Computed values

r2SCAN predicts that a two-dimensional crystal of PtS2Te2Zr (Pm, No. 6) (2 layers) has a density of states within about 0.2 eV of the Fermi level of 0.227 states/eV per atom.
revPBE predicts that a (100)-oriented ordered W0.6Mo0.4 surface (C2/m, No. 12) (6.4 Å film) has a density of states within about 0.2 eV of the Fermi level of 0.969 states/eV per atom.
r2SCAN gives a (010)-oriented BCCuRu surface (Amm2, No. 38) (3.5 Å film) a density of states within about 0.2 eV of the Fermi level of 0.724 states/eV per atom.
WC gives a (001)-oriented α-elemental iron surface (7.0 Å film) a density of states within about 0.2 eV of the Fermi level of 1.240 states/eV per atom, a spin polarisation near the Fermi level of -23.02 % and a largest spin moment on one atom of 2.880 μB.
optB88-vdW predicts that a (001)-oriented NbPS surface (Immm, No. 71) (12.0 Å film) has a density of states within about 0.2 eV of the Fermi level of 0.312 states/eV per atom.
PBEsol predicts that a (100)-oriented rutile chromium(IV) oxide surface (P42/mnm, No. 136) (11.0 Å film) has a density of states within about 0.2 eV of the Fermi level of 0.350 states/eV per atom, a spin polarisation near the Fermi level of 99.80 % and a largest spin moment on one atom of 2.192 μB.
PBE gives a (0001)-oriented indium metal surface (R-3m, No. 166) (22.7 Å film) a density of states within about 0.2 eV of the Fermi level of 0.511 states/eV per atom.
LDA predicts that the (001) surface of FeCo2 (I4/mmm) (10.6 Å film) has a density of states within about 0.2 eV of the Fermi level of 1.565 states/eV per atom, a spin polarisation near the Fermi level of -42.23 % and a largest spin moment on one atom of 2.266 μB.
PBE gives a (111)-oriented PdRu3 surface (Pm-3m, No. 221) (17.5 Å film) a density of states within about 0.2 eV of the Fermi level of 1.242 states/eV per atom.
PBE gives a (100)-oriented As2CaCoFe surface (I-4m2, No. 119) (5.8 Å film) (remark: doubtful: the cell's symmetry or starting geometry may have kept it from a lower structure) a density of states within about 0.2 eV of the Fermi level of 0.944 states/eV per atom.
r2SCAN gives the (010) surface of Mg3ZnIn2 (P-62m) (9.9 Å film) (remark: doubtful) a density of states within about 0.2 eV of the Fermi level of 0.308 states/eV per atom.
optB88-vdW gives a two-dimensional crystal of ordered Hf0.5Ti0.5SSe (P2/m, No. 10) (2 layers) (remark: doubtful) a density of states within about 0.2 eV of the Fermi level of 0.104 states/eV per atom.
optB88-vdW predicts that a two-dimensional crystal of S4VW (C2/m, No. 12) (2 layers) has a density of states within about 0.2 eV of the Fermi level of 0.504 states/eV per atom.
BLYP predicts that Ni2RuSi6 (P-3m1, No. 164) has a density of states within about 0.2 eV of the Fermi level of 0.251 states/eV per atom.
r2SCAN gives the (010) surface of MnP-type CrP (Pnma) (7.5 Å film) (remark: doubtful) a density of states within about 0.2 eV of the Fermi level of 0.948 states/eV per atom.
PBEsol gives a (100)-oriented CaMnZn2 surface (P4/nmm, No. 129) (6.1 Å film) a density of states within about 0.2 eV of the Fermi level of 0.977 states/eV per atom, a spin polarisation near the Fermi level of -8.16 % and a largest spin moment on one atom of 2.705 μB.
r2SCAN predicts that a (110)-oriented Pd5Ti3 surface (P4/mmm, No. 123) (11.7 Å film) has a density of states within about 0.2 eV of the Fermi level of 0.757 states/eV per atom.
PBE predicts that a (110)-oriented nickel surface (Fm-3m, No. 225) (3.7 Å film) has a density of states within about 0.2 eV of the Fermi level of 1.793 states/eV per atom, a spin polarisation near the Fermi level of -81.75 % and a largest spin moment on one atom of 0.805 μB.
PBE predicts that a (10-10)-oriented Al2CdPt surface (P-3m1, No. 164) (10.7 Å film) has a density of states within about 0.2 eV of the Fermi level of 0.369 states/eV per atom.
PBE predicts that fcc titanium has a density of states within about 0.2 eV of the Fermi level of 1.720 states/eV per atom and a mean Fermi velocity of 3.376 10⁵ m/s.
PBE gives Co2Si2Zr (I4/mmm, No. 139) a density of states within about 0.2 eV of the Fermi level of 0.501 states/eV per atom.
AM05 predicts that a (11-20)-oriented MoN2Nb surface (P-6m2, No. 187) (7.4 Å film) has a density of states within about 0.2 eV of the Fermi level of 0.437 states/eV per atom.
r2SCAN predicts that δ-tungsten mononitride (P-6m2, No. 187) has a density of states within about 0.2 eV of the Fermi level of 0.494 states/eV per atom and a mean Fermi velocity of 7.362 10⁵ m/s.
LDA gives the (110) surface of MgHgS2 (P4/mmm) (8.1 Å film) (remark: doubtful) a density of states within about 0.2 eV of the Fermi level of 0.125 states/eV per atom.